Relaxed structures from a DFT study of these cases:
- a Si dangling bond (backed by three O) with added H near the interface of SiO2 on Si(110) (model 2)
- a Si dangling bond (backed by three O) near the interface of SiO2 on Si(110) (model 2)

They can include metastable forms and reference structures, such as a clean host or a free molecule. Learned potentials proposed many of the starting structures, and made any amorphous part.

A periodic cell (H5O73Si153, charge -1), relaxed in r2SCAN:
231
Lattice="10.8886 0 0 0 11.5491 0 0.126 0.4346 30.8014" pbc="T T T"
Si 4.171 6.325 0.411
O 0.733 4.428 0.496
O 9.412 5.884 0.469
O 9.553 10.386 0.487
O 5.812 0.164 0.804
O 5.607 7.009 0.759
H 0.579 7.677 0.817
O 7.481 8.88 1.138
Si 2.721 2.023 1.644
Si 1.369 0.054 1.693
Si 8.178 2.238 1.714
Si 8.462 10.076 1.675
Si 6.796 4.069 1.804
Si 8.374 5.837 1.763
Si 6.786 7.534 1.753
Si 1.504 4.039 1.882
Si 2.661 9.652 1.908
Si 6.957 0.283 1.969
Si 1.341 7.754 2.098
Si 2.808 5.934 2.212
Si 4.116 2.058 3.626
Si 9.578 2.081 3.65
Si 0.052 0.136 3.668
Si 4.186 9.75 3.712
Si 9.57 9.756 3.745
Si 5.525 0.161 3.818
Si 0.083 3.971 3.771
Si 5.483 3.998 3.76
Si 9.559 5.851 3.792
Si 5.585 7.844 3.796
Si 10.843 7.797 3.912
Si 4.212 5.947 4.011
Si 1.415 0.15 5.609
Si 2.794 2.063 5.612
Si 8.236 2.068 5.626
Si 2.795 9.772 5.641
Si 6.848 0.166 5.742
Si 1.431 3.98 5.703
Si 6.836 3.958 5.689
Si 8.183 5.886 5.691
Si 1.416 7.85 5.743
Si 6.89 7.859 5.722
Si 8.214 9.8 5.678
Si 2.766 5.921 5.825
Si 0.068 0.157 7.562
Si 5.484 0.157 7.647
Si 4.113 2.069 7.588
Si 9.582 2.073 7.569
Si 0.056 3.994 7.619
Si 5.481 3.984 7.626
Si 9.576 5.916 7.597
Si 0.04 7.857 7.635
Si 5.492 7.856 7.622
Si 4.123 9.78 7.599
Si 9.581 9.792 7.598
Si 4.138 5.922 7.707
Si 1.398 0.161 9.508
Si 2.758 2.085 9.53
Si 8.216 2.081 9.503
Si 6.848 3.998 9.547
Si 8.211 5.924 9.521
Si 6.854 7.858 9.536
Si 2.758 9.784 9.527
Si 8.212 9.788 9.525
Si 6.848 0.16 9.556
Si 1.397 4.007 9.563
Si 2.76 5.931 9.605
Si 1.397 7.856 9.55
Si 10.915 0.169 11.428
Si 9.559 2.098 11.436
Si 5.476 7.86 11.45
Si 5.477 0.169 11.469
Si 4.119 2.092 11.466
Si 5.487 4.013 11.488
Si 10.932 4.011 11.497
Si 4.121 5.929 11.518
Si 9.555 5.932 11.454
Si 10.92 7.857 11.456
Si 4.119 9.788 11.456
Si 9.559 9.786 11.456
Si 1.4 11.718 13.337
Si 6.838 0.192 13.381
Si 2.78 2.078 13.415
Si 8.188 2.119 13.352
Si 1.402 3.996 13.445
Si 6.814 4.034 13.444
Si 2.765 5.918 13.448
Si 8.187 5.953 13.373
Si 1.407 7.842 13.355
Si 6.801 7.872 13.382
Si 2.745 9.789 13.376
Si 8.166 9.799 13.364
Si 10.934 7.881 15.246
Si 9.564 9.781 15.246
Si 10.909 11.723 15.231
Si 9.534 2.1 15.266
Si 9.565 5.926 15.276
Si 5.4 7.887 15.286
Si 4.09 9.863 15.31
Si 5.523 11.699 15.327
Si 4.12 2.083 15.378
Si 5.456 4.017 15.413
Si 10.918 4.006 15.377
Si 4.052 5.94 15.432
Si 8.133 5.839 17.137
Si 6.813 7.786 17.139
Si 1.444 8.095 17.118
Si 1.287 0.344 17.202
Si 8.166 1.99 17.18
Si 8.344 9.595 17.246
Si 6.934 11.567 17.23
Si 2.718 2.192 17.299
Si 2.799 9.991 17.288
Si 6.747 3.92 17.407
Si 1.282 4.083 17.409
Si 2.614 6.047 17.35
O 0.087 0.597 18.33
O 9.476 9.305 18.44
Si 9.808 1.651 18.821
Si 10.865 8.505 18.852
Si 5.577 0.269 19.123
Si 9.387 5.821 19.094
Si 5.473 7.779 19.065
O 10.596 6.943 19.21
Si 4.297 9.826 19.175
Si 3.972 1.975 19.294
Si 10.642 3.788 19.279
Si 3.931 6.003 19.296
Si 5.276 4.043 19.392
O 0.784 9.269 20.036
O 9.181 0.985 20.184
O 6.585 7.593 20.256
O 6.565 0.651 20.39
H 3.476 9.793 20.411
Si 7.959 6.811 20.654
O 7.778 3.036 20.893
O 1.441 11.68 20.9
Si 7.852 1.416 21.011
Si 2.603 1.253 21.187
O 8.929 8 21.16
Si 6.706 4.181 21.322
Si 0.691 3.75 21.439
O 1.395 5.203 21.38
Si 2.826 5.943 21.427
Si 0.898 10.209 21.367
O 1.814 2.594 21.625
O 7.471 5.59 21.615
O 10.325 10.113 22.043
O 2.501 7.328 22.161
O 3.796 5.02 22.33
Si 9.042 9.132 22.329
O 7.733 10.098 22.291
O 3.58 0.739 22.372
O 2.013 9.774 22.458
O 7.886 1.109 22.576
O 10.614 3.667 22.763
O 6.016 3.851 22.763
Si 2.752 8.551 23.189
O 4.373 8.663 23.334
Si 7.37 11.302 23.309
Si 4.93 4.835 23.473
O 5.776 11.348 23.55
O 9.108 8.309 23.657
Si 4.386 0.595 23.783
O 5.509 6.283 23.846
H 4.68 1.915 24.313
Si 0.123 3.456 24.331
O 1.741 3.579 24.409
Si 5.316 7.814 24.38
O 6.76 8.469 24.511
O 2.14 8.352 24.687
O 8.214 11.269 24.671
O 4.303 4.093 24.767
O 10.637 1.968 24.862
O 3.477 11.34 24.891
O 8.668 6.417 25.08
Si 8.294 8.038 25.125
O 2.545 5.92 25.196
Si 2.809 4.352 25.337
O 10.333 4.481 25.375
Si 2.841 7.382 25.806
O 4.425 7.737 25.759
O 9.355 9.161 25.843
Si 8.799 10.625 26.038
Si 9.624 5.722 26.143
Si 10.318 1.626 26.419
H 7.661 7.917 26.524
Si 3.398 11.415 26.512
O 9.977 11.605 26.595
O 10.802 6.707 26.651
O 9.001 2.455 26.831
O 2.601 3.905 26.874
O 3.225 1.402 26.981
O 6.587 1.355 27.031
O 7.521 10.484 27.029
O 2.083 10.612 27.049
H 6.716 7.187 27.061
O 4.828 10.896 27.11
O 0.692 2.082 27.348
O 6.772 3.828 27.295
O 2.277 7.397 27.327
O 8.785 5.398 27.507
O 6.25 6.438 27.531
Si 6.317 11.395 27.53
Si 2.236 2.51 27.605
Si 7.591 2.479 27.602
Si 7.223 5.246 27.934
Si 0.738 7.295 27.889
O 0.417 8.839 28.266
Si 1.346 10.15 28.429
O 6.498 11.468 29.13
O 7.992 2.34 29.192
O 2.566 2.726 29.186
O 0.412 6.37 29.203
O 0.43 11.231 29.213
O 2.566 9.953 29.44
O 7.063 5.002 29.556
O 9.799 4.172 29.791
O 4.049 0.746 29.907
O 5.191 3.043 30.021
Si 3.741 2.313 30.239
O 10.334 1.698 30.316
Si 9.133 2.772 30.27
O 4.559 5.43 30.35
Si 10.589 5.468 30.35
O 3.472 7.803 30.308
Si 5.396 11.464 30.27
O 5.01 9.916 30.447
Si 5.858 4.46 30.488
Si 3.492 9.396 30.596
Si 10.865 11.769 30.669

A periodic cell (H5O73Si153, charge -1), relaxed in r2SCAN:
231
Lattice="10.8886 0 0 0 11.5491 0 0.126 0.4346 30.8014" pbc="T T T"
Si 4.168 6.357 0.399
O 9.42 5.885 0.505
O 9.525 10.405 0.486
O 0.61 4.257 0.65
O 5.765 0.21 0.849
O 5.596 7.04 0.774
H 0.558 7.723 0.825
O 7.464 8.898 1.151
Si 1.349 0.075 1.64
Si 2.738 2.032 1.646
Si 8.204 2.266 1.685
Si 8.441 10.099 1.678
Si 6.789 4.077 1.762
Si 8.366 5.842 1.779
Si 6.782 7.547 1.767
Si 2.652 9.681 1.909
Si 6.957 0.322 1.971
Si 1.513 4.013 1.976
Si 1.333 7.779 2.097
Si 2.79 5.948 2.189
Si 0.052 0.151 3.642
Si 4.124 2.061 3.63
Si 9.576 2.094 3.649
Si 5.483 4.008 3.733
Si 4.186 9.77 3.711
Si 9.565 9.773 3.742
Si 5.538 0.175 3.831
Si 0.085 3.977 3.839
Si 9.559 5.859 3.806
Si 5.574 7.853 3.802
Si 10.837 7.812 3.913
Si 4.2 5.952 3.992
Si 1.412 0.158 5.594
Si 2.795 2.066 5.615
Si 8.232 2.078 5.624
Si 2.795 9.783 5.639
Si 1.436 3.983 5.749
Si 6.83 3.968 5.675
Si 8.18 5.894 5.697
Si 1.415 7.858 5.74
Si 6.886 7.867 5.725
Si 8.215 9.807 5.68
Si 6.852 0.172 5.756
Si 2.767 5.928 5.821
Si 0.066 0.162 7.552
Si 4.114 2.071 7.591
Si 9.579 2.077 7.569
Si 0.052 3.997 7.647
Si 5.479 3.988 7.617
Si 9.573 5.92 7.603
Si 0.041 7.86 7.636
Si 5.491 7.862 7.626
Si 4.12 9.785 7.6
Si 9.582 9.795 7.599
Si 5.483 0.16 7.655
Si 4.139 5.928 7.704
Si 1.395 0.163 9.502
Si 2.757 2.086 9.532
Si 8.213 2.082 9.503
Si 6.845 3.999 9.542
Si 8.207 5.926 9.523
Si 6.853 7.861 9.539
Si 2.755 9.786 9.527
Si 8.213 9.789 9.527
Si 6.848 0.16 9.562
Si 1.397 4.009 9.58
Si 2.761 5.932 9.605
Si 1.397 7.857 9.551
Si 10.914 0.169 11.425
Si 9.557 2.098 11.436
Si 5.475 0.168 11.472
Si 4.117 2.09 11.469
Si 5.485 4.012 11.486
Si 10.93 4.01 11.508
Si 4.12 5.929 11.519
Si 9.553 5.931 11.455
Si 5.474 7.861 11.452
Si 10.918 7.856 11.455
Si 4.115 9.789 11.457
Si 9.559 9.785 11.459
Si 1.397 11.717 13.335
Si 6.837 0.191 13.383
Si 2.778 2.076 13.418
Si 8.186 2.118 13.351
Si 6.811 4.032 13.443
Si 8.184 5.952 13.371
Si 1.405 7.84 13.355
Si 6.8 7.873 13.382
Si 2.742 9.788 13.376
Si 8.166 9.798 13.368
Si 1.401 3.995 13.451
Si 2.765 5.918 13.451
Si 10.929 7.88 15.244
Si 10.908 11.723 15.231
Si 9.53 2.1 15.266
Si 9.562 5.923 15.271
Si 5.401 7.888 15.287
Si 9.562 9.782 15.253
Si 4.088 9.862 15.31
Si 5.522 11.696 15.326
Si 4.118 2.08 15.382
Si 5.452 4.014 15.413
Si 10.916 4.005 15.378
Si 4.054 5.939 15.434
Si 8.125 5.835 17.126
Si 6.815 7.788 17.14
Si 1.445 8.09 17.11
Si 1.285 0.342 17.203
Si 8.158 1.989 17.178
Si 6.929 11.565 17.231
Si 2.715 2.191 17.304
Si 8.351 9.594 17.259
Si 2.796 9.988 17.287
Si 6.736 3.92 17.411
Si 1.283 4.082 17.406
Si 2.615 6.046 17.351
O 0.084 0.588 18.333
O 9.487 9.301 18.456
Si 9.804 1.648 18.811
Si 10.875 8.486 18.848
Si 5.56 0.273 19.116
Si 9.388 5.797 19.07
Si 5.472 7.779 19.063
O 10.59 6.925 19.198
Si 4.294 9.825 19.176
Si 3.96 1.986 19.307
Si 10.648 3.777 19.27
Si 3.913 6.021 19.311
Si 5.262 4.053 19.402
O 0.812 9.22 20.047
O 9.173 0.984 20.174
O 6.592 7.585 20.251
O 6.555 0.643 20.381
H 3.485 9.781 20.42
Si 7.953 6.771 20.627
O 7.763 3.026 20.909
O 1.482 11.644 20.898
Si 7.843 1.408 20.998
O 8.945 7.948 21.14
Si 2.595 1.263 21.207
Si 6.69 4.17 21.335
Si 0.654 3.747 21.447
O 1.38 5.191 21.384
Si 2.799 5.947 21.448
Si 0.928 10.183 21.361
O 1.76 2.573 21.65
O 7.46 5.581 21.622
O 10.319 10.129 21.98
Si 9.057 9.135 22.232
O 7.704 10.027 22.219
O 3.802 5.009 22.296
O 2.467 7.288 22.265
O 3.568 0.766 22.405
O 1.986 9.738 22.509
O 7.875 1.052 22.555
O 10.521 3.686 22.719
O 6 3.831 22.775
Si 7.338 11.236 23.242
Si 2.744 8.533 23.259
O 4.377 8.63 23.362
Si 4.892 4.796 23.474
O 5.751 11.278 23.501
O 9.202 8.34 23.601
Si 4.39 0.563 23.799
O 5.486 6.243 23.867
Si 10.848 3.572 24.328
H 4.754 1.854 24.358
O 1.58 3.753 24.396
Si 5.325 7.774 24.383
O 6.76 8.458 24.571
O 8.218 11.115 24.57
O 4.2 4.032 24.719
O 10.572 2.047 24.846
O 2.216 8.39 24.798
Si 8.317 7.99 24.908
O 3.476 11.308 24.9
O 2.642 5.966 25.231
Si 2.727 4.377 25.328
O 10.047 4.587 25.263
O 8.22 6.457 25.329
H 10.364 7.104 25.269
O 4.522 7.718 25.817
Si 2.912 7.393 25.904
O 8.935 9.018 26.024
Si 8.698 10.606 26.021
Si 9.741 6.011 26.092
Si 10.272 1.57 26.367
O 10.001 11.505 26.423
Si 3.352 11.414 26.522
O 8.914 2.291 26.82
O 2.531 3.888 26.847
O 3.129 1.4 26.949
H 5.807 6.976 26.949
O 0.285 6.108 27.028
O 2.07 10.559 27.05
O 7.461 10.78 27.018
O 6.377 1.612 27.143
O 6.964 4.077 27.194
O 4.796 10.987 27.154
O 0.618 2.033 27.333
O 2.461 7.387 27.452
Si 2.151 2.506 27.59
Si 7.552 2.638 27.593
O 8.861 5.82 27.57
Si 6.233 11.613 27.578
O 6.237 6.66 27.749
Si 7.327 5.496 27.92
Si 0.93 7.12 28.054
O 0.472 8.693 28.209
Si 1.31 10.064 28.414
O 7.949 2.502 29.184
O 2.515 2.742 29.165
O 0.321 11.118 29.157
O 6.482 11.592 29.169
O 7.089 5.114 29.526
O 0.665 6.43 29.525
O 2.51 9.984 29.471
O 9.849 4.22 29.743
O 4.022 0.806 29.914
O 5.169 3.115 29.945
O 10.283 1.672 30.19
Si 3.722 2.383 30.208
Si 9.156 2.829 30.224
O 4.565 5.481 30.319
O 3.48 7.848 30.303
Si 5.367 11.532 30.296
Si 5.877 4.523 30.415
Si 10.634 5.46 30.438
O 4.991 9.978 30.423
Si 3.482 9.437 30.597
Si 10.82 11.756 30.598

A periodic cell (H5O73Si153, charge +1), relaxed in r2SCAN:
231
Lattice="10.8886 0 0 0 11.5491 0 0.126 0.4346 30.8014" pbc="T T T"
Si 4.119 6.375 0.43
O 0.695 4.452 0.515
O 9.383 5.936 0.469
O 9.509 10.405 0.493
O 5.756 0.245 0.841
O 5.567 7.037 0.768
H 0.538 7.71 0.816
O 7.437 8.91 1.144
Si 2.689 2.068 1.644
Si 1.313 0.114 1.674
Si 8.149 2.264 1.725
Si 8.417 10.105 1.681
Si 6.764 4.1 1.757
Si 8.341 5.871 1.761
Si 6.745 7.565 1.762
Si 1.474 4.078 1.9
Si 2.602 9.708 1.905
Si 6.921 0.32 1.992
Si 1.298 7.801 2.097
Si 2.762 5.982 2.23
Si 4.089 2.091 3.622
Si 0.019 0.168 3.667
Si 9.551 2.117 3.659
Si 5.46 4.029 3.733
Si 4.145 9.787 3.704
Si 9.537 9.79 3.748
Si 5.492 0.188 3.836
Si 0.056 4.002 3.786
Si 9.528 5.881 3.791
Si 5.549 7.878 3.803
Si 10.807 7.828 3.917
Si 4.186 5.979 4.014
Si 1.392 0.177 5.604
Si 2.775 2.085 5.614
Si 8.21 2.091 5.633
Si 2.771 9.793 5.644
Si 1.41 4.005 5.711
Si 6.81 3.987 5.674
Si 8.16 5.908 5.693
Si 1.391 7.874 5.74
Si 6.866 7.886 5.723
Si 8.195 9.822 5.688
Si 6.825 0.19 5.751
Si 2.746 5.94 5.834
Si 0.055 0.17 7.565
Si 4.099 2.086 7.587
Si 9.564 2.092 7.571
Si 0.041 4.007 7.63
Si 5.469 3.996 7.623
Si 9.558 5.933 7.598
Si 5.48 7.868 7.631
Si 10.915 7.867 7.643
Si 4.106 9.796 7.599
Si 9.568 9.81 7.603
Si 5.47 0.167 7.659
Si 4.123 5.941 7.712
Si 1.391 0.171 9.508
Si 2.756 2.088 9.536
Si 8.211 2.084 9.513
Si 6.838 4.009 9.547
Si 8.206 5.927 9.529
Si 6.847 7.868 9.541
Si 2.754 9.787 9.534
Si 8.21 9.791 9.539
Si 6.84 0.17 9.563
Si 1.39 4.016 9.569
Si 2.757 5.932 9.619
Si 1.391 7.865 9.553
Si 10.922 0.164 11.437
Si 9.561 2.1 11.443
Si 5.482 0.163 11.484
Si 4.12 2.095 11.472
Si 0.048 4.005 11.509
Si 5.492 4.007 11.5
Si 4.122 5.933 11.529
Si 9.557 5.932 11.458
Si 5.482 7.856 11.464
Si 10.924 7.85 11.466
Si 4.119 9.79 11.461
Si 9.562 9.788 11.465
Si 1.409 11.714 13.344
Si 2.793 2.067 13.429
Si 8.203 2.106 13.365
Si 8.201 5.94 13.384
Si 1.417 7.84 13.361
Si 6.815 7.865 13.391
Si 2.76 9.779 13.389
Si 8.183 9.785 13.386
Si 6.85 11.735 13.392
Si 1.41 3.993 13.454
Si 6.825 4.027 13.454
Si 2.779 5.908 13.47
Si 10.933 11.708 15.245
Si 9.552 2.089 15.279
Si 9.583 5.915 15.284
Si 0.066 7.862 15.261
Si 5.427 7.87 15.304
Si 4.111 9.847 15.32
Si 9.586 9.773 15.266
Si 5.547 11.678 15.345
Si 4.14 2.069 15.387
Si 5.479 3.996 15.429
Si 10.939 3.989 15.391
Si 4.076 5.926 15.447
Si 1.478 8.066 17.121
Si 1.313 0.321 17.218
Si 8.194 1.969 17.197
Si 8.162 5.816 17.151
Si 6.845 7.77 17.155
Si 6.965 11.548 17.244
Si 2.748 2.166 17.315
Si 8.385 9.568 17.281
Si 2.827 9.963 17.301
Si 6.775 3.903 17.423
Si 1.311 4.061 17.417
Si 2.646 6.018 17.369
O 0.111 0.565 18.345
O 9.521 9.276 18.475
Si 9.838 1.623 18.837
Si 10.915 8.466 18.865
Si 9.423 5.785 19.099
Si 5.509 7.749 19.085
Si 5.609 11.79 19.143
O 10.624 6.911 19.236
Si 4.331 9.799 19.185
Si 4.015 1.964 19.302
Si 10.68 3.759 19.286
Si 3.96 5.977 19.32
Si 5.312 4.018 19.411
O 0.869 9.204 20.046
O 9.211 0.955 20.2
O 6.635 7.569 20.27
O 6.595 0.608 20.417
H 3.53 9.75 20.434
Si 7.983 6.745 20.664
O 1.563 11.625 20.836
O 7.804 2.992 20.945
Si 7.885 1.373 21.033
Si 2.659 1.241 21.198
O 8.974 7.903 21.22
Si 0.71 3.723 21.449
Si 6.722 4.131 21.357
O 1.418 5.178 21.445
Si 0.994 10.184 21.351
Si 2.857 5.906 21.455
O 1.832 2.562 21.623
O 7.481 5.548 21.649
O 10.376 10.122 21.952
O 2.577 7.292 22.209
Si 9.122 9.139 22.249
O 3.836 4.98 22.348
O 7.752 10 22.279
O 3.649 0.742 22.378
O 2.077 9.731 22.476
O 7.929 1.021 22.595
O 10.596 3.616 22.747
O 6.035 3.785 22.801
Si 2.821 8.518 23.226
H 0.935 0.581 23.279
Si 7.379 11.217 23.291
O 4.449 8.585 23.437
Si 4.937 4.752 23.507
O 5.792 11.257 23.547
O 9.319 8.415 23.66
Si 4.428 0.556 23.797
O 5.562 6.183 23.918
H 4.784 1.852 24.349
Si 10.955 3.409 24.323
O 1.683 3.526 24.422
Si 5.356 7.692 24.467
O 8.229 11.074 24.645
O 2.204 8.343 24.73
O 6.818 8.336 24.684
O 4.255 4.031 24.788
O 10.525 1.947 24.881
Si 8.409 8.036 24.927
O 3.491 11.317 24.892
O 2.52 5.884 25.177
O 8.632 6.476 25.2
Si 2.752 4.307 25.337
O 10.268 4.486 25.326
Si 2.836 7.319 25.833
O 4.457 7.59 25.849
O 9.03 8.984 26.088
Si 8.678 10.56 26.104
Si 9.661 5.716 26.174
Si 10.234 1.552 26.433
Si 3.333 11.433 26.505
O 10.854 6.699 26.628
O 9.914 11.508 26.579
O 3.142 1.426 26.938
O 8.906 2.357 26.857
O 2.498 3.91 26.881
O 2.011 10.629 27.018
O 7.384 10.581 27.047
O 6.422 1.46 27.088
O 6.777 3.939 27.212
H 5.666 6.874 27.235
O 4.735 10.933 27.176
O 0.607 2.036 27.345
O 6.606 6.673 27.291
O 2.302 7.34 27.361
O 8.849 5.391 27.542
Si 2.144 2.502 27.603
Si 7.497 2.546 27.609
Si 6.199 11.491 27.587
Si 7.26 5.335 27.878
Si 0.753 7.276 27.908
O 0.427 8.824 28.244
Si 1.321 10.16 28.421
O 7.871 2.479 29.207
O 2.48 2.722 29.18
O 0.387 6.362 29.205
O 0.382 11.207 29.215
O 6.452 11.544 29.174
O 2.573 9.997 29.397
O 6.943 5.155 29.469
O 9.742 4.204 29.828
O 4.003 0.795 29.926
O 5.117 3.119 29.951
O 10.222 1.683 30.217
Si 3.684 2.365 30.226
Si 9.065 2.8 30.275
O 4.49 5.491 30.344
O 3.437 7.86 30.316
Si 5.348 11.525 30.317
Si 5.798 4.526 30.436
Si 10.552 5.491 30.373
O 4.976 9.974 30.491
Si 3.453 9.454 30.6
Si 10.8 11.791 30.649

A periodic cell (H5O73Si153, charge -1), relaxed in r2SCAN:
231
Lattice="10.8886 0 0 0 11.5491 0 0.126 0.4346 30.8014" pbc="T T T"
Si 4.143 6.33 0.449
O 0.742 4.493 0.515
O 9.379 5.908 0.493
O 9.534 10.371 0.483
O 5.588 7.007 0.772
H 0.565 7.673 0.833
O 5.755 0.184 0.854
O 7.463 8.875 1.142
Si 1.333 0.072 1.695
Si 2.69 2.04 1.651
Si 8.157 2.23 1.75
Si 8.441 10.075 1.677
Si 6.774 4.064 1.819
Si 8.344 5.844 1.792
Si 6.759 7.54 1.774
Si 1.488 4.063 1.906
Si 2.627 9.67 1.912
Si 6.931 0.279 1.994
Si 1.318 7.766 2.119
Si 2.791 5.953 2.253
Si 4.097 2.068 3.634
Si 0.032 0.146 3.681
Si 9.563 2.091 3.677
Si 4.16 9.765 3.719
Si 5.507 0.169 3.843
Si 0.065 3.985 3.788
Si 5.465 4.006 3.778
Si 9.539 5.862 3.811
Si 5.566 7.865 3.813
Si 9.547 9.769 3.753
Si 10.821 7.811 3.93
Si 4.206 5.962 4.039
Si 1.401 0.163 5.62
Si 2.781 2.075 5.624
Si 8.222 2.082 5.649
Si 1.421 3.994 5.716
Si 6.823 3.971 5.705
Si 8.167 5.901 5.708
Si 6.878 7.877 5.736
Si 2.78 9.786 5.654
Si 8.203 9.817 5.692
Si 6.834 0.179 5.763
Si 2.754 5.936 5.846
Si 1.401 7.864 5.758
Si 0.061 0.174 7.577
Si 4.104 2.085 7.6
Si 9.576 2.09 7.585
Si 0.048 4.011 7.633
Si 5.472 4.001 7.641
Si 9.568 5.933 7.607
Si 5.484 7.874 7.636
Si 4.113 9.797 7.611
Si 9.575 9.81 7.609
Si 5.474 0.173 7.667
Si 4.13 5.94 7.724
Si 0.032 7.874 7.654
Si 1.395 0.181 9.522
Si 2.755 2.105 9.543
Si 8.213 2.101 9.518
Si 8.208 5.944 9.53
Si 6.852 7.878 9.546
Si 2.755 9.804 9.543
Si 8.211 9.808 9.537
Si 6.846 0.179 9.57
Si 1.395 4.027 9.574
Si 6.846 4.018 9.559
Si 2.757 5.951 9.622
Si 1.394 7.877 9.568
Si 10.919 0.193 11.446
Si 9.56 2.12 11.447
Si 5.48 0.192 11.482
Si 4.124 2.115 11.475
Si 5.49 4.037 11.5
Si 10.932 4.033 11.507
Si 4.125 5.954 11.53
Si 9.559 5.957 11.458
Si 5.48 7.885 11.46
Si 10.923 7.883 11.477
Si 4.122 9.812 11.468
Si 9.562 9.81 11.467
Si 1.41 0.198 13.354
Si 6.841 0.218 13.393
Si 2.792 2.107 13.426
Si 8.192 2.144 13.362
Si 1.412 4.02 13.448
Si 8.197 5.983 13.374
Si 1.418 7.876 13.377
Si 6.81 7.902 13.388
Si 2.757 9.82 13.392
Si 8.175 9.83 13.376
Si 6.823 4.065 13.453
Si 2.768 5.948 13.458
Si 9.547 2.124 15.269
Si 9.602 5.964 15.254
Si 0.064 7.926 15.274
Si 5.405 7.919 15.288
Si 9.581 9.822 15.253
Si 4.094 9.893 15.334
Si 5.526 11.732 15.339
Si 10.94 11.758 15.261
Si 4.137 2.121 15.389
Si 10.931 4.028 15.376
Si 5.468 4.062 15.422
Si 4.051 5.978 15.441
Si 8.194 5.895 17.111
Si 6.839 7.813 17.122
Si 1.328 0.378 17.244
Si 8.174 2.029 17.178
Si 1.418 8.146 17.184
Si 8.342 9.64 17.239
Si 6.938 11.603 17.238
Si 2.764 2.227 17.328
Si 2.59 6.087 17.345
Si 2.809 10.011 17.32
Si 6.801 3.993 17.392
Si 1.305 4.102 17.401
O 0.11 0.659 18.337
O 9.446 9.36 18.443
Si 9.822 1.701 18.811
Si 10.852 8.636 18.944
Si 5.467 7.791 19.019
Si 5.587 0.279 19.139
Si 9.445 5.879 19.07
Si 4.307 9.831 19.195
Si 4.091 2.086 19.289
Si 10.673 3.837 19.271
Si 3.906 6.043 19.277
O 10.607 7.042 19.274
Si 5.332 4.131 19.354
O 0.678 9.538 20.061
O 9.186 1.004 20.15
O 6.512 7.483 20.25
O 6.594 0.574 20.422
H 3.55 9.653 20.451
Si 7.92 6.748 20.598
O 2.047 11.568 20.64
O 7.746 2.995 20.919
Si 7.869 1.382 21.006
O 8.86 7.976 21.039
Si 2.8 1.326 21.158
Si 6.703 4.172 21.312
Si 0.713 3.733 21.432
Si 2.805 6.018 21.428
O 1.421 5.19 21.476
Si 0.929 10.443 21.493
O 1.783 2.534 21.588
O 7.51 5.555 21.635
H 0.147 11.633 21.894
O 2.466 7.412 22.149
O 3.843 5.159 22.326
Si 9.195 8.889 22.324
O 10.661 9.446 22.346
O 7.981 9.974 22.449
O 3.735 1.032 22.471
O 2.196 9.94 22.508
O 7.965 1.024 22.564
O 10.572 3.637 22.726
O 5.984 3.824 22.744
Si 2.758 8.621 23.193
Si 7.434 11.229 23.29
O 4.394 8.553 23.444
O 5.821 11.204 23.399
Si 4.916 4.803 23.467
O 8.985 7.82 23.51
Si 4.548 0.595 23.796
O 5.587 6.185 23.971
Si 10.894 3.432 24.304
O 1.62 3.532 24.431
H 5.066 1.775 24.48
Si 5.281 7.69 24.491
O 4.2 4.043 24.71
O 2.153 8.366 24.711
O 6.704 8.37 24.824
O 8.096 11.272 24.756
O 10.498 1.956 24.856
Si 8.268 7.919 24.92
O 3.589 11.35 24.889
O 2.434 5.881 25.165
Si 2.717 4.311 25.303
O 10.18 4.506 25.31
O 8.395 6.424 25.47
Si 2.755 7.323 25.801
O 9.093 9.021 25.791
O 4.38 7.545 25.866
Si 8.7 10.559 26.058
Si 9.569 5.67 26.255
Si 10.281 1.528 26.405
Si 3.431 11.415 26.5
O 9.962 11.48 26.54
O 10.749 6.691 26.658
O 8.995 2.351 26.918
O 2.546 3.879 26.854
O 3.256 1.4 26.976
O 2.095 10.625 27.025
O 6.562 1.346 27.088
O 7.512 10.45 27.145
H 5.598 6.692 27.174
O 4.829 10.87 27.162
O 0.693 1.976 27.285
O 6.781 3.845 27.279
O 2.225 7.332 27.334
O 6.494 6.576 27.509
Si 2.214 2.47 27.58
Si 7.567 2.475 27.645
Si 6.301 11.388 27.604
O 8.836 5.296 27.66
Si 0.69 7.29 27.9
Si 7.238 5.241 27.973
O 0.394 8.856 28.199
Si 1.345 10.155 28.4
O 7.926 2.402 29.245
O 2.517 2.701 29.166
O 0.348 6.393 29.219
O 0.43 11.217 29.21
O 6.48 11.49 29.2
O 2.56 9.915 29.404
O 6.996 5.028 29.572
O 4.008 0.745 29.929
O 9.79 4.167 29.876
O 5.136 3.054 30.008
Si 3.689 2.316 30.239
O 10.276 1.667 30.27
Si 9.102 2.768 30.316
O 3.452 7.802 30.327
Si 5.355 11.475 30.32
O 4.517 5.436 30.377
Si 10.561 5.488 30.392
Si 5.809 4.456 30.516
O 4.978 9.922 30.472
Si 3.458 9.398 30.604
Si 10.839 11.759 30.661
